With DFT-PBE, we obtain for fcc In a bulk modulus of 35 GPa. In the lab, In (I4/mmm) shows a bulk modulus of 41.1 GPa (300 K).

Calculations on C2 Ge1 Pb3 (Cm) with PET-OMat-S (machine-learned potential) yield a bulk modulus of 58 GPa.

With DFT-PBEsol, we obtain for rock-salt TaC (Fm-3m) a bulk modulus of 346 GPa. In the lab, it shows a bulk modulus of 330 GPa (298 K, isothermal).

With MACE-MPA-0 (machine-learned potential), we obtain for ZrCrNbN3 (Imm2) a bulk modulus of 220 GPa.

With MEAM (force field), we obtain for Co1 Fe2 Ni1 (P4/mmm) (remark: doubtful: the cell is unstable against strain in DFT) a bulk modulus of 196 GPa.

Calculations on Pt3 Sn1 (Pm-3m) (same cell size and shape as Ti3Sn) with PET-MAD-S 1.6 (machine-learned potential) yield a bulk modulus of 134 GPa.

Calculations on Ir3 Pd1 (Pm-3m) with DFT-r2SCAN yield a bulk modulus of 325 GPa.

Calculations on C5 Ta2 Zr3 (P-6m2) with SevenNet-l3i5 (machine-learned potential) yield a bulk modulus of 243 GPa.

Calculations on ordered RbO3Br0.5Cl0.5 (Cm) with SevenNet-l3i5 (machine-learned potential) yield a bulk modulus of 15 GPa.

Calculations on ZnCd3Se4 (P-43m) with DFT-PBEsol yield a bulk modulus of 55 GPa.

With DFT-PBEsol, we obtain for In3 Li1 (Pm-3m) (same cell size and shape as YIn3) a bulk modulus of 30 GPa.

Calculations on As1 Fe3 Ir3 P2 (Pm) with MACE-MPA-0 (machine-learned potential) yield a bulk modulus of 204 GPa.

Calculations on ordered GaP0.25As0.5Sb0.25 (Amm2) with PET-OMat-S (machine-learned potential) yield a bulk modulus of 57 GPa.

Calculations on L12 Ag3In with DFT-PBE yield a bulk modulus of 79 GPa.

Calculations on Nb1 Si4 W1 (I4_1/amd) with MACE-MPA-0 (machine-learned potential) yield a bulk modulus of 249 GPa.

Calculations on ordered ScGa0.5Al0.5O3 (Cm) with SevenNet-0 (machine-learned potential) yield a bulk modulus of 124 GPa.

Calculations on Cd1 La1 Li1 Sb2 (Pmmm) with PET-OMat-S (machine-learned potential) yield a bulk modulus of 40 GPa.

Calculations on ordered Cd0.75Zn0.25S0.25Se0.75 (R3m) with DFT-PBE yield a bulk modulus of 50 GPa.

With DFT-PBEsol, we obtain for BaGaGeH (P3m1) a bulk modulus of 49 GPa.

With PET-OMat-S (machine-learned potential), we obtain for ordered Hf2In0.5Al0.5C (P-6m2) a bulk modulus of 132 GPa.

Calculations on hexagonal close-packed Pb with DFT-PBEsol yield a bulk modulus of 46 GPa. Measurements on Pb (P63/mmc) find a bulk modulus of 46.63 GPa (hcp, high-pressure phase, extrapolated to zero pressure, diamond anvil XRD).

With DFT-r2SCAN, we obtain for Na2 Se1 (P6_3/mmc) a bulk modulus of 28 GPa.

Calculations on ordered In0.875Al0.125As0.75Sb0.25 (Pm) with PET-OMat-S (machine-learned potential) yield a bulk modulus of 46 GPa.

With rev-vdW-DF2, we obtain for fcc Au a bulk modulus of 156 GPa. Experiment gives it a bulk modulus of 167 GPa.

Calculations on BiSbS2I2 (Pmn21) with SevenNet-0+D3(BJ) (machine-learned potential) yield a bulk modulus of 22 GPa.

With MACE-MPA-0 (machine-learned potential), we obtain for Al2 Pt1 (P4/mmm) a bulk modulus of 131 GPa.

With PET-OMat-S (machine-learned potential), we obtain for Br6 Cu1 K2 Pb1 (Fm-3m) a bulk modulus of 25 GPa.

Calculations on MoCo2 (Fd-3m) with MACE-MPA-0 (machine-learned potential) yield a bulk modulus of 196 GPa.

Calculations on ordered Sc0.5Ga0.5N (P4/mmm) (same cell size and shape as ScInN2) with DFT-PBEsol yield a bulk modulus of 112 GPa.

Calculations on ordered AlP0.5As0.5 (R-3m) with MACE-MPA-0 (machine-learned potential) yield a bulk modulus of 93 GPa.

Calculations on bcc Mo with rev-vdW-DF2 yield a bulk modulus of 266 GPa. In experiments on it, the bulk modulus is 272.5 GPa (298 K, isothermal).

With rigid-ion Morse (force field), we obtain for Co2 Mn3 O5 (R-3m) a bulk modulus of 139 GPa.